Within r2SCAN+rVV10, orthorhombic RbMg₂Cl₅ [No. 63] is found to have an energy separation between the two highest valence bands of 0.24 eV.
Within r2SCAN, orthorhombic Ba(BF₄)F [No. 31] is found to have an energy separation between the two highest valence bands of 0.00 eV.
Within r2SCAN+rVV10, triclinic C₂₈H₃₀N₄O₄ [No. 2] is found to have an energy separation between the two highest valence bands of 0.25 eV.
trigonal Ca₅Ta₄O₁₅ [No. 164] was studied in r2SCAN, where its energy separation between the two highest valence bands equals 0.11 eV.
Within r2SCAN+rVV10, rhombohedral Ra₂BiAt [No. 166] is found to have an energy separation between the two highest valence bands of 0.00 eV.
Within r2SCAN+rVV10, monoclinic SbAsTe₃ [No. 12] is found to have an energy separation between the two highest valence bands of 0.37 eV.
monoclinic Tl₂TbDyS₄ [No. 10] was studied in r2SCAN+rVV10, where its energy separation between the two highest valence bands equals 0.80 eV.
Ca2Te3O8 [P-1] was studied in r2SCAN, where its energy separation between the two highest valence bands equals 0.06 eV.
orthorhombic PbS₂ [No. 58] was studied in r2SCAN+rVV10, where its energy separation between the two highest valence bands equals 0.87 eV.
Within r2SCAN+rVV10, tetragonal Al₂SbSe₄ [No. 126] is found to have an energy separation between the two highest valence bands of 0.00 eV.
Within r2SCAN+rVV10, TiSn(PO4)2 [P21/m] is found to have an energy separation between the two highest valence bands of 0.00 eV.
RbKTlCl3 [P21/m] was studied in r2SCAN+rVV10, where its energy separation between the two highest valence bands equals 0.03 eV.
triclinic NaHg₂Cl₅ [No. 1] was studied in r2SCAN+rVV10, where its energy separation between the two highest valence bands equals 0.52 eV.
Within r2SCAN+rVV10, monoclinic K₃Pr₂AcSe₆ [No. 12] is found to have an energy separation between the two highest valence bands of 0.00 eV.
C22H22O4 [P-1] was studied in r2SCAN+rVV10, where its energy separation between the two highest valence bands equals 0.06 eV.
orthorhombic Rb₂LiCdBr₅ [No. 36] was studied in r2SCAN+rVV10, where its energy separation between the two highest valence bands equals 0.00 eV.